Calculated properties

| Compound | Case | Method | Remark | Result |
|---|---|---|---|---|
| adsorbate-free Cu(111) surface | ordered monolayer of the phosphonic acid C8H19O3P (R-PO(OH)2 → RPO3* + H2, R = octyl), surface density 3.64 molecules per nm², 1 in each cell | rev-vdW-DF2 | not checked against measurements | monolayer formation energy per molecule from the uncoated substrate and the vapor (negative values favorable) -0.85 eV; SAM formation energy per area vs the unfunctionalized surface and gas-phase precursor (favorable when negative) -3.1 eV/nm²; WF of the uncoated surface 5.07 eV |
| α-Al2O3(0001) hydroxylated to 15.3 bridge-bonded OH per nm² | ordered monolayer of the aminosilane C22H49NSi (O-H* + R-SiMe2(NMe2) → O-SiMe2R* + HNMe2, R = octadecyl), surface density 2.04 molecules per nm², 2 in each cell | BEEF-vdW on rev-vdW-DF2 geometries | not checked against measurements | monolayer formation energy per molecule from the uncoated substrate and the vapor (negative values favorable) -1.20 eV |
| clean monoclinic HfO2(001) | ordered monolayer of the alcohol C12H26O (R-OH → RO* + H*, R = dodecyl, H* on a surface anion), surface density 3.79 molecules per nm², 1 in each cell | optB88-vdW on rev-vdW-DF2 geometries | not checked against measurements | monolayer formation energy per molecule from the uncoated substrate and the vapor (negative values favorable) -3.46 eV |